Calculated properties

| compound | space group | theory | m$_h$* (harmonic average over directions) [mₑ] | Voigt–Reuss–Hill shear modulus [GPa] | isotropic Young's modulus in the Voigt–Reuss–Hill (VRH) scheme [GPa] | largest normal-mode wavenumber at the simulation cell's Brillouin-zone center [cm-1] | Hill-averaged Poisson ratio | longitudinal sound velocity v$_l$ (polycrystalline) [km/s] |
|---|---|---|---|---|---|---|---|---|
| Rb2CaBrClI2 | Immm | GGA-PBEsol | 1.271 | 7.18 | 18.72 | 283.1 | 0.303 | 2.683 |